Simulation summary

[PBEsol ΔSCF on r2SCAN+rVV10 geometries] clean Ir(111), Cl atom (bonded to 3 Ir of the surface) of the adsorbed product of the step MoO2Cl2 → MoO2Cl* + Cl*, at a coverage of 0.98/nm² (remark: its lab check passed, but had no case like this; the product may have lower forms): Cl 2p3/2 core-level binding energy relative to EF (calibrated against one experimental peak) = 198.86 eV